Calculations on a neutral vacant chlorine site (Va_{Cl}) in CaTlSbCl6 [#149] (27-atom cell) with HSE06 yield a theoretical largest gap near EF of 1.874 eV, a theoretical gap between the highest occupied and lowest unoccupied levels of 1.874 eV, a total spin magnetic moment of the cell of 1 μ_B and a max. atomic spin moment ms of 0.566 μ_B.
With HSE06, we obtain for barium tetrafluorobromate [#82] a theoretical largest gap near EF of 5.228 eV and a theoretical gap between the highest occupied and lowest unoccupied levels of 5.228 eV.
Calculations on a neutral O vacancy (site 4 of 5) in V2O5 [Cc] (28-atom cell) with LC-ωPBE (remark: doubtful) yield a theoretical largest gap near EF of 6.500 eV. In the lab, undoped V2O5 (Pmmn) shows a band gap of 2.35 eV.
Calculations on Ir substituting for Ga (site 1 of 2) in beta-Ga2Se3 [Cc] (1 in 12) with HSE06 yield a theoretical largest gap near EF of 0.943 eV and a theoretical gap between the highest occupied and lowest unoccupied levels of 0.943 eV. In experiments on undoped Ga2Se3 (β, Cc), the band gap is 1.98 eV (300 K, indirect, optical absorption).